Simulation summary

With r2SCAN+rVV10//rev-vdW-DF2, we obtain for CH3CHCH2/IrSi(011), Si-terminated, axes b < a < c (remark: the same calculation in rev-vdW-DF2 missed its lab check on binding energies) a harmonic free energy of adsorption at 10 Pa (200 °C) of -0.07 eV, a harmonic free energy of adsorption at 10 Pa (300 °C) of 0.21 eV and a harmonic free energy of adsorption at 10 Pa (400 °C) of 0.48 eV.